First-principles data

We ran LAK on r2SCAN geometries on a Ga atom (bonded to 4 O; 2.83 Å from the defect) at interstitial H (charge -1; as H on metal; nearest metals Zn at 1.8 Å, In at 1.9 Å, In at 2.8 Å, Ga at 2.8 Å and In at 3.1 Å) in low-density amorphous InGaZnO4 (5.24 g/cm³) (remark: such values missed their lab check; a learned potential made the glass; usually not the lowest form at this charge) and found that its ⁷¹Ga quadrupolar coupling constant C_Q is 16.2 MHz.